DFT results

## orthorhombic RuWO4 (Cmmm, no. 65), (010)-oriented surface, 6.8 Å film
DFT-PBEsol results
average nearest-neighbor distance: 1.942 Å
film thickness measured between the outermost atomic centers: 6.266 Å
shortest interatomic distance: 1.937 Å

## rhombohedral GeScSbSe4 (R3m, no. 160), two-dimensional structure, 2 layers
PBE+D3(BJ) results
cleavage energy Ecl: 0.41 J/m^2

## monoclinic Sn2Pb3Se3S2 (Cm, no. 8)
DFT-r2SCAN results
ρ: 6.895 g/cm^3
average nearest-neighbor distance: 2.847 Å
lattice parameter a: 14.11 Å
lattice parameter b: 4.260 Å
unit-cell edge length c: 10.67 Å
cell angle beta (conventional cell): 119.4 deg

## rutile titanium dioxide, (100)-oriented surface, 11.5 Å film
DFT-r2SCAN results
remark: doubtful: it includes the strain energy of another functional's geometry
specific surface energy: 1.00 J/m^2
measured: TiO2 (rutile, P42/mnm): mean surface energy = 2.2 J/m² (anhydrous surface)

## Mo3Se2STe3, two-dimensional structure
MACE-MPA-0 (machine-learned potential) results
mixing energy relative to isostructural MoSTe and MoSeTe sheets: 4.287 meV per atom

## tetragonal cobalt distannide (I4/mcm, no. 140), (101)-oriented surface, 4.2 Å film
DFT-PBE results
work function Φ: 4.39 eV

## tetragonal Pt2Fe12SiGe (I4/mmm, no. 139)
MACE-MPA-0 (machine-learned potential) results
modulus of rigidity (Hill average): 53.83 GPa
Young's modulus (Voigt–Reuss–Hill average): 145.4 GPa
maximum zone-centre phonon frequency ω_max of the modelled cell: 304.1 cm^-1
formation energy referenced to the P4/mmm phases of Fe6PtGe and Fe6PtSi: 1.318 meV per atom

## Mo2SeS3, sheet
DFT (LDA) results
remark: doubtful
electron affinity χ: 4.03 eV